Calculated properties

Compound & System & Functional & Remark & Result \\
\hline
thermal ALD of Cu on Cu(111) with an [Cu(Me-amd)]2 half-cycle then a CH$_{3}$CH$_{2}$OH half-cycle & doses: 10 Pa for 2 s then 100 Pa for 10 s, with 5 s purges, Me-amd: N,N'-dimethylacetamidinate & a mean-field microkinetic model on r2SCAN+rVV10//rev-vdW-DF2 (worse than guessing on published processes) & this model missed its lab check; the precursor already loosens a ligand as it lands; the model has no sink for the precursor's carbon, so any that stays limits growth & lowest temperature of the ALD window (scanned from 50 to 400 °C) 50 °C \\
thermal ALD of TiSi2 on Si/Ti-terminated C54-TiSi2(131) (axes a < b < c) from TiI4, then Si3H8 & doses: 10 Pa for 2 s then 100 Pa for 10 s, with 5 s purges & a mean-field microkinetic model on RPBE//rev-vdW-DF2 (worse than guessing on published processes) & this model missed its lab check; some by-products' volatility is assumed & lowest temperature of the ALD window (scanned from 50 to 400 °C) 250 °C \\
Ni thermal ALD on Ni(111) with Ni(CH$_{2}$CHCH$_{2}$)$_{2}$ as the precursor and H$_{2}$O as the co-reactant & doses: 10 Pa for 2 s then 100 Pa for 10 s, with 5 s purges & a mean-field microkinetic model on rev-vdW-DF2 (worse than guessing on published processes) & this model missed its lab check; may miss an oxide, with no Hubbard U; the model has no sink for the precursor's carbon, so any that stays limits growth; rests on which adsorbates are assumed to crowd each other; the precursor may go on decomposing, so the real window may end far lower; the film may be impure & lowest temperature of the ALD window (scanned from 50 to 400 °C) 250 °C \\
plasma-free ALD of Mo on Mo(110) from Mo(η6-C6H5C2H5)2 with sequential O$_{2}$ and CH$_{3}$OH pulses & doses: 10 Pa for 2 s then 100 Pa for 10 s then 100 Pa for 10 s, with 5 s purges, PhEt: ethylbenzene & a mean-field microkinetic model on optB88-vdW//rev-vdW-DF2 (worse than guessing on published processes) & this model missed its lab check; the model has no sink for the precursor's carbon, so any that stays limits growth; saturation is unsure, as dense layers rebuild the surface; the window has gaps & lowest temperature of the ALD window (scanned from 50 to 400 °C) 150 °C \\
thermal ALD of MoSi2 on Si-terminated hexagonal MoSi2(10-11) from MoF6, then SiH3N(CH3)2 & doses: 10 Pa for 2 s then 100 Pa for 10 s, with 5 s purges & a mean-field microkinetic model on rev-vdW-DF2 (worse than guessing on published processes) & this model missed its lab check; saturation is unsure, as dense layers rebuild the surface; rests on which adsorbates are assumed to crowd each other; the film may be impure; a dose's limit may be the assumed depth at some temperatures & lowest temperature of the ALD window (scanned from 50 to 400 °C) 150 °C; highest temperature of the ALD window (scanned from 50 to 400 °C) 175 °C \\